Computed values

Q: What does DFT (LDA) give for TiGeO4 (space group I-4m2) (-1% biaxial strain in the (001) plane)?
A: The energy difference ΔE with respect to the unstrained lattice is 1.996 meV/atom and the mean in-plane normal stress in the tension-positive convention is -2.975 GPa.

Q: What does DFT (PBEsol) give for rock-salt NaBr (+3.38% shear strain between [110] and [001])?
A: The energy difference ΔE with respect to the unstrained lattice is 0.856 meV/atom and the shearing stress is 0.311 GPa.

Task: estimate the DFT (r2SCAN) result for tetragonal BeZn4S5 (space group I-4m2, no. 119) (+2.4% biaxial strain in the (001) plane, other dimensions held).
Answer: energy difference ΔE with respect to the unstrained lattice 11.31 meV/atom and mean in-plane normal stress in the tension-positive convention 3.882 GPa

Task: estimate the OFR2 result for perovskite KMgF3 (space group Pm-3m, no. 221) (+1.12% shear strain between [001] and [110]).
Answer: energy difference ΔE with respect to the unstrained lattice 0.235 meV/atom and shearing stress 0.550 GPa

Task: estimate the PET-OMat-S+D3(BJ) (machine-learned potential) result for magnesite (MgCO3) (space group R-3c) (-1.5% uniaxial strain along [1-100]).
Answer: energy difference ΔE with respect to the unstrained lattice 1.565 meV/atom and applied uniaxial stress (σ > 0 for tension) -3.446 GPa

Task: estimate the DFT (r2SCAN) result for cubic Mg2Si (space group Fm-3m, no. 225) (+2% biaxial strain in the (001) plane, other dimensions held).
Answer: energy difference ΔE with respect to the unstrained lattice 7.745 meV/atom and mean in-plane normal stress in the tension-positive convention 2.817 GPa

Q: What does DFT (r2SCAN) give for L12 Pd3Sn (space group Pm-3m) (+3.6% biaxial strain in the (001) plane)?
A: The energy difference ΔE with respect to the unstrained lattice is 23.26 meV/atom and the mean in-plane normal stress in the tension-positive convention is 5.953 GPa.

Q: What does PET-OMat-S (machine-learned potential) give for rhombohedral BaTiO3 (space group R3m) (+1.5% uniaxial strain along [11-20])?
A: The energy difference ΔE with respect to the unstrained lattice is 0.273 meV/atom and the applied uniaxial stress (σ > 0 for tension) is 0.769 GPa.